Bi2MgTiO6 [#146] | HSE06 hybrid DFT | computed band-gap energy 4.17 eV
GaSe [C2/m] | r²SCAN+rVV10 | E_f -0.59 eV/atom; vs experiment: GaSe (phase not stated): formation enthalpy = -146.4 kJ/mol (298 K)
ErMgGa3 [Cmcm] | a learned potential, Reuss's bound at 300 K, on a structure that the potential relaxed and DFT didn't | KR (300 K, MLIP) 60.7 GPa
scheelite SrWO4 | a calculation of effective masses (r²SCAN on HSE06's structure, without spin-orbit coupling) | mh* along the lightest direction 2.78 mₑ | largest principal effective mass of holes 11.17 mₑ | splitting between the top two valence bands at the VBM 0.00 eV | minimum energy separation to the next conduction band for states near the CBM 0.01 eV | smallest energy separation to the next band among states near the valence band maximum 0.00 eV